Task: estimate the r²SCAN+SOC result for tetragonal PdFeCaGe2 [I-4m2].
Answer: orbital moments (spins along c, Fe) 0.048 μB, orbital moments (spins along c, Ge) -0.003 μB, orbital moments (spins along a, Fe) 0.070 μB and orbital moments (spins along a, Ge) 0.000 μB